Simulation summary

the solution-phase equilibrium C$_4$H$_{13}$N$_3$ + [Co(H$_2$O)$_6$]²⁺ ⇌ [Co(C$_4$H$_{13}$N$_3$)(H$_2$O)$_3$]²⁺ + 3 H$_2$O (solvent: water) (ligand, in any protonation state: diethylenetriamine) was studied in PBE0-D3(BJ)/SMD//B3LYP-D4 with 12 explicit outer waters (remark: the same calculation in ωB97M-V/SMD missed its lab check; the method's mean absolute error on like measurements is 2.2 log units), where its log10 of the binding constant at 25 °C equals 15.5.

Interstitial Al (Al$_\text{i}$) in monoclinic HfO$_2$ in P2$_1$/c, no. 14 was studied in r²SCAN, where its Bader charge of the Al atom (defect charge +3) equals 2.56 e and its Bader charge of the Al atom (defect charge +1) equals 1.70 e.

the gas-phase dissociative ionization e⁻ + BMe3(NH3) → BMe3⁺ + NH3 + 2 e⁻ was studied in PBE0-D3(BJ)//ωB97X-D3(BJ) (remark: not checked against measurements), where its thermochemical threshold energy at 0 K equals 10.18 eV.

wz-AlN:Mg,Si with 16.7% Mg and 16.7% Si as percentages of all cation sites ((0001) film, ε$_{xx}$ = ε$_{yy}$ = 0%, single SQS cell (Al$_{32}$Mg$_8$Si$_8$N$_{48}$)) was studied in r2SCAN+rVV10 (remark: this method missed its lab check), where its optical permittivity perpendicular to c equals 4.24 and its optical permittivity along c equals 4.42.

Within r2SCAN-D4//ωB97X-D3(BJ), dissociative electron attachment to gas-phase HSO$_2$ yielding O⁻ and S(O)H (remark: not checked against measurements) is found to have a thermochemical threshold energy at 0 K of 2.53 eV.

gaseous hfac (name: the neutral radical of the hexafluoroacetylacetonato ligand) was studied in r2SCAN-D4//ωB97X-D3(BJ) (remark: not checked against measurements), where its vertical ionization energy equals 10.37 eV, its vertical electron affinity equals 3.69 eV and its anion vertical detachment energy equals 4.31 eV.

A Zn atom (neighbours O at 2.04, 2.05, 2.07, 2.19 and 2.20 Å; nearest metal Ga at 2.84 Å; 4.2 Å from the defect) at an O vacancy (charge +1; the missing O was bonded to 2 Ga and 2 Zn; nearest metals Zn at 1.7 Å, Ga at 1.8 Å, Ga at 2.2 Å, Zn at 2.9 Å and Ga at 3.6 Å) in a-Ga-Zn-O (cation ratio Ga:Zn = 1:2) was studied in HSE06 on r2SCAN geometries (remark: a learned potential made the glass; this form is never the stable one in HSE06), where its net s spin on the atom (in its PAW sphere) equals 0.003 electrons, its net p spin on the atom (in its PAW sphere) equals 0.000 electrons and its net d spin on the atom (in its PAW sphere) equals 0.001 electrons.

An O atom (bonded to 2 In and 1 Ga at 1.85 to 2.17 Å) in amorphous In-Ga-Zn-O (In:Ga:Zn = 2:2:1) (defect-free, melt-quenched sample 7) was studied in HSE06 on r2SCAN geometries (remark: such values missed their lab check; a learned potential made the glass), where its quadrupole coupling C_Q of ¹⁷O equals 4.53 MHz.

anatase TiO2 with 1 Ca for Ti and 2 Ta for Ti in 16 formula units (lowest arrangement found, stress-free, space group P1, the ideal anatase cell's axes a ≤ b) was studied in LDA (remark: not checked against measurements; the cell is polar, so this may be a frozen ferroelectric's response; includes local shifts around the defects), where its ionic polarization from formal charges equals 1.6 μC/cm².

Within GGA-PBEsol, an asymmetric GB with boundary planes (1 3 $\bar{3}$) and (2 0 $\bar{3}$) and misorientation angle 103° in C54-structured TiSi$_2$ (axes labelled so that a < b < c) (remark: not checked against measurements) is found to have a grain boundary energy of 1.17 J/m².

a (110) superlattice of rutile TiO2 and SnO2 (1 and 3 cation planes in turn, stress-free, space group Pm, the ideal rutile cell's axes a ≤ b, single domain at 0 K and fixed strain) was studied in GGA-PBEsol (remark: the same calculation in r2SCAN+rVV10 missed its lab check; undoped rutile TiO2 comes out much too soft), where its mean static permittivity equals 26.3, its static permittivity normal to the layers equals 17.1, its static permittivity along a equals 17.7, its static permittivity along b equals 17.7 and its static permittivity along c equals 43.5.

Within r2SCAN + T-matrix and Boltzmann transport, H on the Sb site (HSb) in AlSb (q = -2, H relaxed into a vacancy–H_i-like complex, phonon–electron scattering omitted, n$_{def}$ = 1 × 10^20 cm^-3) (remark: this method missed its lab check on dopants that give free carriers; the defect's scattering is probably a little low; rough, as an atom is too loosely held to be harmonic) is found to have a lattice thermal conductivity at 300 K (free paths limited by boundaries to 20 nm) of 3.16 W/(m K), a lattice thermal conductivity at 300 K (free paths limited by boundaries to 100 nm) of 4.68 W/(m K) and a lattice thermal conductivity at 300 K (free paths limited by boundaries to 1000 nm) of 5.72 W/(m K).

Within RPBE + transition-state theory with r2SCAN vibrations, the Zr adatom on the Si/Zr-terminated (001) surface of CrB-type ZrSi (unreconstructed surface) (remark: the same calculation in r2SCAN missed its lab check on pure metals' adatoms; its lowest form is Zr on Si's site plus Si adatom; this ideal face wouldn't be stable in equilibrium) is found to have a log10 of the defect's own diffusion coefficient in cm²/s at 300 °C (along [100]) of -21.7, a log10 of the surface mass-transport diffusivity δD in cm³/s at 100 °C (along [100], stoichiometric crystal) of -60.4, a log10 of the surface mass-transport diffusivity δD in cm³/s at 300 °C (along [100], stoichiometric crystal) of -42.2 and a log10 of the surface mass-transport diffusivity δD in cm³/s at 400 °C (along [100], stoichiometric crystal) of -37.1.

Within ωB97M-V//ωB97X-D3(BJ), the gas-phase dissociative electron attachment e⁻ + Zr(OMe) → Zr⁻ + OCH3 (remark: not checked against measurements; an atom's spin-orbit lowering may be too small) is found to have a thermochemical threshold energy at 0 K of 4.44 eV.

Within r²SCAN, Li on the Ti site (LiTi) in Ti$_5$Si$_3$ in P6$_3$/mcm, no. 193 (lowest-energy inequivalent site) is found to have a magnetic moment of Li of 0.01 μB, a relaxation volume of -2.2 Å³, a shortest Li-Ti distance of 2.54 Å and a shortest Li-Si distance of 2.61 Å.

An ordered monolayer of the phosphonic acid C12H11O3P (R-PO(OH)2 → RPO3H* + H*, R = biphenyl-4-yl, H* on a surface anion) on bare anatase TiO2(101) (3.45 molecules per nm², 2 per cell) was studied in r2SCAN+rVV10 on rev-vdW-DF2 geometries (remark: not checked against measurements), where its reaction energy per molecule (from the uncoated surface and the gas, negative if favourable) equals -3.03 eV.

Within r2SCAN+rVV10, an N atom (in C7H12HfNO; bonded to 2 C and Hf) of the adsorbed product of the step O-Hf(C5H5)(NMe2)2* + H2O → O-Hf(C5H5)(NMe2)(OH)* + HNMe2 (earlier: HfCp(NMe2)3 binds at O-H and loses NMe2 as HNMe2) on α-cristobalite SiO2(101) with 4.9 single silanols per nm² (coverage 0.61 per nm²) (remark: the product may have lower forms) is found to have a shortest bond length N-C of 1.45 Å, a longest bond length N-C of 1.46 Å, a bond length N-Hf of 2.04 Å and a height above the adsorbate-free surface's top heavy atom of 2.4 Å.

breakdown of RhH(PF$_3$)$_4$ already adsorbed on rhodium (111) into RhH(PF$_3$)$_3$* and PF$_3$* was studied in optB88-vdW//rev-vdW-DF2 (remark: the same calculation in rev-vdW-DF2 missed its lab check; an adsorbed state has a lower form, perhaps behind a barrier; no saddle was found on the path), where its energy of the proposed path's top above the adsorbed reactant equals 0.00 eV.

Within binary-encounter-Bethe (BEB) theory on Hartree-Fock orbitals with an ωB97M-V threshold, gaseous cyclohexanone (remark: not checked against measurements) is found to have a total electron-impact ionization cross section at 10 eV of 0.0879 Å², a total electron-impact ionization cross section at 12 eV of 0.321 Å², a total electron-impact ionization cross section at 15 eV of 1.24 Å², a total electron-impact ionization cross section at 20 eV of 4.14 Å², a total electron-impact ionization cross section at 30 eV of 9.10 Å² and a total electron-impact ionization cross section at 50 eV of 13.7 Å².

Within a collision-limit estimate on PBE0-D3(BJ), the gas-phase reaction Ta(CF3)F4 → TaF4 + CF3 (remark: not checked against measurements) is found to have a log10 of an upper bound on the high-pressure rate constant in s⁻¹ (200 °C) of -7.4, a log10 of an upper bound on the high-pressure rate constant in s⁻¹ (300 °C) of -2.8 and a log10 of an upper bound on the high-pressure rate constant in s⁻¹ (400 °C) of 0.4.

Within HSE06-D3(BJ)//r2SCAN+rVV10, the etch step (*Si)2(*SiH)SiH + I(g) → (*Si)2(*SiH)Si• + HI(g) (I• taking H) on Si(100)-(2×1), with one H on each dimer atom (1.18 nm² cell) (remark: not checked against measurements; without the halogen atom's spin-orbit coupling) is found to have a reaction energy (from the separated reactants to the separated products) of 0.04 eV.

An F atom (bonded to 2 Zr of the surface) of reacted SiF4 (split into F3Si (on O and Zr) and F (on Zr)) on clean monoclinic ZrO$_2$($\bar{1}$11) surface (coverage = 0.75/nm2) was studied in HSE06 ΔSCF on r2SCAN+rVV10 geometries (remark: its lab check passed, but had no case like this; other products may be lower), where its core-level F 1s binding energy (from the vacuum level of the adsorbate-free surface, calibrated to one measured line) equals 689.05 eV.

Within transition-state theory on rev-vdW-DF2//r2SCAN+rVV10, the reaction Ru(dmpd)2 → C14H21Ru* + H* (by C-H scission; Ru(dmpd)2 = bis(2,4-dimethylpentadienyl)ruthenium) at a full inhibitor layer of butanethiol (bound by BuSH → C4H9S* + ½ H2; 5.7 per nm²) on clean ruthenium (0001) surface (10 Pa gas pressure, 1.57 nm² cell) (remark: not checked against measurements; a surface atom is drawn up, over an unknown barrier; from a constrained structure, not a true saddle; with estimated vibrations) is found to have a Arrhenius activation energy of the reaction from the adsorbed state (250 °C) of 6.17 eV, a log10 of the rate constant of the reaction from the adsorbed state in s⁻¹ (250 °C) of -47.0 and a log10 of the reaction probability per collision (250 °C) of -62.4.

interstitial Re in amorphous TiN (initial guess: largest voids, structure relaxed, mean across sites) was studied in PBEsol on r2SCAN geometries (remark: the same calculation in r2SCAN missed its lab check; a learned potential made the glass; the glass settled further at some sites; some hops don't start from their lowest state; single hops understate the barrier to diffusion), where its barrier of the easiest single hop equals 2.53 eV and its solution energy at the easiest hop's saddle (against bulk Re) equals 3.64 eV.